Calculated properties

1. MgAu8Al2 [P-1, triclinic], neutral antisite Al on the Au sublattice (Al_Au) (13-fold site), pure-element reservoirs, 33-atom supercell: DFT (r2SCAN) ΔE_f -0.17 eV
2. Pb7Se4Te3 [Immm, orthorhombic], neutral antisite Pb on the Se sublattice (Pb_Se) (site 2 of 2), pure-element reservoirs, 28-atom supercell: PET-MAD-S 1.6 (machine-learned potential) ΔE_f 2.43 eV
3. Cd5ZnSe5Te [P3], neutral Cd vacancy (site 1 of 3), 36-atom cell, from the pure elements: optB88-vdW (remark: doubtful: it includes the strain energy of another functional's geometry) ΔE_f 2.48 eV
4. ScNi4Zn [F-43m, cubic], neutral Ni vacancy (V_Ni), pure-element reservoirs, 24-atom supercell: AM05 (remark: doubtful: it includes the strain energy of another functional's geometry) ΔE_f 1.75 eV
5. Cd3HgSe3Te [P3m1], neutral Se-on-Te antisite, 32-atom cell, from the pure elements: DFT (r2SCAN) ΔE_f -0.29 eV
6. Hf2CoAl8 [P4/mmm], neutral Al vacancy (site 1 of 3), 33-atom cell, from the pure elements: PET-MAD-S 1.6 (machine-learned potential) ΔE_f 1.56 eV
7. NbPd14Au [P4/mmm], neutral Au-on-Pd antisite (site 2 of 5), 32-atom cell, from the pure elements: optB88-vdW (remark: doubtful: it includes the strain energy of another functional's geometry) ΔE_f -0.08 eV
8. Zr3S2Se4, neutral Zr vacancy (next to 4 S and 2 Se) in a sheet, 27-atom cell, from the pure elements: mBEEF (remark: doubtful: it includes the strain energy of another functional's geometry) ΔE_f 6.69 eV